Calculated properties

## HfZr₅N₅ in C2/m, (100)-oriented surface, film thickness 4.8 Å
HSE results
computed electronic band gap: 0.0 eV

## TiNiGe₂ in P4/nmm
LDA results
mean density of states in a window of roughly ±0.2 eV centred on EF: 0.754 states/eV per atom

## HfVO₄ in P2₁/c, (001)-oriented surface, film thickness 9.7 Å
r²SCAN results
CBM depth below vacuum: 5.2 eV

## Hf2S in P63/mmc, Ga substituting for Hf, 1 in 16
PET-OMat-S (machine-learned potential) results
substitution energy E_sub: 1.1 eV

## cobalt aluminide in P2₁3
GGA-PBEsol results
mean density of states in a window of roughly ±0.4 eV centred on EF: 0.951 states/eV per atom
GH: 92.29 GPa
modulus of elasticity (Hill average): 236.3 GPa
elastic constant C11: 316.9 GPa
elastic constant C12: 110.0 GPa
elastic constant C44: 85.53 GPa
measured: CoAl (B2, Pm-3m): Young's modulus 294 GPa

## Ag₄In in I4/m, substitutional lithium impurity at the silver site (Li_{Ag}), 6.25% Li substitution
HSE results
remark: doubtful
mean density of states in a window of roughly ±0.4 eV centred on EF: 0.227 states/eV per atom

## Nb₅Si₂P in Fmmm, substitutional zinc impurity at the silicon site (Zn_{Si}), 1 out of 8
r2SCAN+rVV10 results
mean density of states in a window of roughly ±0.4 eV centred on EF: 0.440 states/eV per atom

## In3GaAl2N6 in C2, (100) surface, 5.0 Å film
HSEsol results
CBM depth below vacuum: 4.0 eV